DFT-HSE06 gives Se on O's site in monoclinic HfO2 [P21/c] (charge +3, spin 1/2, on the O site with 3 Hf at a mean 2.08 Å, about C1 symmetry, nucleus: Se with 2 O at 1.93 to 1.98 Å and 3 Hf at 2.55 to 2.83 Å, part of the defect and with the most spin) (remark: this charge is never the stable one) a spin density integrated over the atom's Voronoi cell of 0.469 electrons, an atomic s spin population ρ_s (PAW sphere) of 0.041 electrons, an integrated p spin density inside the atomic PAW sphere of 0.297 electrons and a d-projected spin magnetization within the atom's PAW sphere of 0.012 electrons.